Simulation summary

MgSc2HfN4 (space group P2/m) was studied in DFT (r2SCAN), where its lattice constant a equals 5.462 Å, its lattice constant b equals 3.182 Å, its lattice constant c equals 5.478 Å, its density equals 6.436 g/cm³, its mean distance to the nearest neighbour equals 2.218 Å and its β of the conventional cell equals 109.1 °.
Within optB88-vdW, WZrN2 (space group P-6m2) is found to have a density of states within about 0.2 eV of the Fermi level of 0.400 states/eV per atom and a mean Fermi velocity of 5.773 10⁵ m/s.